DFT results

| formula | functional | remark | dissociation energy D_0 [eV] |
|---|---|---|---|
| the gas-phase dissociation Ti(NMe2)2(OH)⁻ → Ti(NMe2)(OH) + NMe2⁻ | ωB97M-V//ωB97X-D3(BJ) | not checked against measurements; a ground state's spin is unsure; spin-contaminated | 3.06 |